Calculated properties

r2SCAN meta-GGA run on TiCr2AlC2 (chromium titanium aluminum carbide) (P63/mmc, no. 194) finished: mean density of states in a window of roughly ±0.4 eV centred on E_F = 0.473 states/eV per atom, spin polarisation in the vicinity of the Fermi level = 38.53 %, largest on-site spin moment = 1.805 μB
WC run on Co4Al5Si (P-1, no. 2), point defect Ga_{Co} (12-fold site), site fraction 1/12 finished: mean density of states in a window of roughly ±0.4 eV centred on E_F = 0.569 states/eV per atom
HSE06 hybrid DFT run on Ta2CoAl3 (P63/mmc, no. 194), neutral point defect V_{Al}, 36-atom host supercell finished: mean density of states in a window of roughly ±0.4 eV centred on E_F = 0.538 states/eV per atom
r2SCAN+rVV10 run on CoAsS (cobalt sulfarsenide) (Pmn21, no. 31), point defect O_{S}, site fraction 1/8 finished: mean density of states in a window of roughly ±0.4 eV centred on E_F = 0.076 states/eV per atom
r2SCAN+rVV10 run on Ta3W2Mo2P7 (P3m1, no. 156) finished: mean density of states in a window of roughly ±0.4 eV centred on E_F = 0.335 states/eV per atom
r2SCAN meta-GGA run on CoNi3Al4 (Pmmm) finished: mean density of states in a window of roughly ±0.4 eV centred on E_F = 0.481 states/eV per atom
r2SCAN meta-GGA run on Sc2AlN (P63/mmc) finished: mean density of states in a window of roughly ±0.4 eV centred on E_F = 0.507 states/eV per atom
HLE17 run on Nb4SiC2P (P-6m2, no. 187), point defect As_{Si}, site fraction 1/4 finished: mean density of states in a window of roughly ±0.4 eV centred on E_F = 0.352 states/eV per atom
DFT (PBEsol) run on Y3GaN (Pm-3m, no. 221) finished: mean density of states in a window of roughly ±0.4 eV centred on E_F = 0.379 states/eV per atom
r2SCAN meta-GGA run on Fe4Pt3Ni5 (Amm2, no. 38), neutral point defect Fe_{Pt} (next to 6 Fe and 6 Ni), 24-atom host supercell finished: mean density of states in a window of roughly ±0.4 eV centred on E_F = 0.735 states/eV per atom, spin polarisation in the vicinity of the Fermi level = -62.24 %, net spin magnetization integrated over the cell = 37.51 μB, largest on-site spin moment = 3.294 μB
DFT-LDA run on HfTiPd4 (Cmmm) finished: mean density of states in a window of roughly ±0.4 eV centred on E_F = 0.607 states/eV per atom, energy relative to the composition-weighted average of TiPd2 and HfPd2 in their I4/mmm forms = 12.07 meV atom⁻¹
DFT (PBEsol) run on MoRu5 (Amm2, no. 38), point defect Nb_{Mo}, site fraction 1/6 finished: mean density of states in a window of roughly ±0.4 eV centred on E_F = 0.870 states/eV per atom